First-principles data

At the r²SCAN level, an O atom (bonded to 3 Ga; 2.53 Å from the defect) at interstitial H (charge +1; as a hydroxyl; nearest metals Ga at 2.6 Å, In at 2.6 Å, Zn at 2.6 Å, Zn at 2.9 Å and Ga at 3.2 Å) in InGaZnO$_{4}$ in the amorphous state (remark: such values missed their lab check; a learned potential made the glass; includes a lasting rearrangement of the glass) shows a ¹⁷O quadrupolar coupling constant C_Q of 6.15 MHz and an EFG tensor asymmetry of 0.14.
At the r²SCAN level, an O atom (bonded to 1 In, 1 Ga and 1 Zn; 3.36 Å from the defect) at interstitial H (charge +1; as a hydroxyl; nearest metals Ga at 2.3 Å, Ga at 2.5 Å, Ga at 2.6 Å, In at 2.7 Å and In at 3.5 Å) in a-In–Ga–Zn–O with cation ratio In:Ga:Zn = 2:2:1 (remark: such values missed their lab check; a learned potential made the glass; includes a lasting rearrangement of the glass) shows a ¹⁷O quadrupolar coupling constant C_Q of 5.82 MHz and an EFG tensor asymmetry of 0.40.
At the LAK on r2SCAN geometries level, an O atom (bonded to 1 In, 1 Ga and 1 Zn; 2.66 Å from the defect) at interstitial H (charge -1; as a hydroxyl; nearest metals Ga at 2.5 Å, Ga at 2.6 Å, Zn at 2.7 Å, Zn at 2.7 Å and Zn at 3.0 Å) in a-In–Ga–Zn–O with cation ratio In:Ga:Zn = 2:1:2 (remark: such values missed their lab check; a learned potential made the glass; it may ionize in a larger cell; metals trap two of the electrons, and in HSE06 such forms are almost never as stable as charge +1; includes a lasting rearrangement of the glass) shows a ¹⁷O quadrupolar coupling constant C_Q of 4.11 MHz.
According to r²SCAN, an O atom (bonded to 4 In; 3.60 Å from the defect) at interstitial H (charge +1; as a hydroxyl; nearest metals Zn at 2.5 Å, In at 2.5 Å, In at 2.6 Å, Ga at 2.7 Å and In at 3.1 Å) in amorphous In-Ga-Zn oxide (In:Ga:Zn = 2:1:1) (remark: such values missed their lab check; a learned potential made the glass; the sign means little, as η is near 1) has a ¹⁷O quadrupolar coupling constant C_Q of -2.42 MHz and an EFG tensor asymmetry of 0.95.